Formula	Symmetry	Case	Theory	Remark	Formation energy E_f of the most favorable swap defect between two different elements [eV]
ZrLa₃Sb₅	P6₃/mcm	elements: metals	r2SCAN+rVV10	-	2.67
RhScSi	Pnma	elements: metals	r2SCAN meta-GGA	-	2.85
CrLaSi₂	Cmcm	elements: metals	r2SCAN meta-GGA	-	1.58
RhBaSi	P4/nmm	elements: metals	r2SCAN meta-GGA	another defect is cheaper	4.85
L10 FePt	P4/mmm	elements: metals	r2SCAN meta-GGA	-	0.88
PdY	Cmcm	elements: metals	r2SCAN meta-GGA	another defect is cheaper	4.89
W3Te2Se4	Cmcm	-	r2SCAN+rVV10	-	7.68
Ni₅Lu	P6/mmm	elements: metals	r2SCAN meta-GGA	another defect is cheaper	4.14
Co₄PaTe	R3m	elements: metals	r2SCAN meta-GGA	-	0.64
ZrCuSi	Pnma	elements: metals	r2SCAN meta-GGA	-	1.25
AlTaCo₂	Fm3̄m	elements: metals	r2SCAN meta-GGA	-	1.81
PtGeSe	P2₁3	elements: metals	r2SCAN meta-GGA	-	4.15
MgBiLa₃O₄	I4mm	elements: metals	r2SCAN meta-GGA	-	1.73
TaScMn₂O₆	R3	-	r2SCAN+U	-	0.27
NdMgNi4	F-43m	elements: metals	r2SCAN meta-GGA	-	0.89
AlGe	P1̄	-	r2SCAN meta-GGA	-	0.82
TaAg₃Te₄	P4̄3m	elements: metals	r2SCAN+rVV10	another defect is cheaper	2.52
Hf3AsN3	R3m	-	r2SCAN meta-GGA	another defect is cheaper	8.46
Co2HfGe	Cmcm	-	r2SCAN meta-GGA	-	2.99
AuMnS₂	P6₃/mmc	elements: metals	r2SCAN meta-GGA	-	1.76
La₃AsSe₃	R3c	elements: metals	r2SCAN meta-GGA	another defect is cheaper	7.31
CsNi2Te3	R-3m	elements: metals	r2SCAN+rVV10	-	2.22
Al₂NiSc	Cmcm	elements: metals	r2SCAN meta-GGA	-	1.80
Pr2NiSn6	Cmmm	elements: metals	r2SCAN meta-GGA	-	2.19
Pt₂Fe₄Y	P4₂/mnm	elements: metals	r2SCAN meta-GGA	-	0.96
In₂Ni₉Pr	P4/mbm	elements: metals	r2SCAN meta-GGA	-	0.95
CdAc₃NaO₆	R3̄c	elements: metals	r2SCAN meta-GGA	-	0.39
GaTlSe₂	I4/mcm	elements: metals	r2SCAN meta-GGA	-	2.06
Sn₆NiHo₂	Cmmm	elements: metals	r2SCAN meta-GGA	another defect is cheaper	2.14
CuInZrS3	Cmcm	elements: metals	r2SCAN meta-GGA	-	1.91
LaCuSb2	P4/nmm	elements: metals	DFT (PBEsol)	-	3.44
Y₇As₃Se₆	R3̄	-	r2SCAN meta-GGA	another defect is cheaper	11.36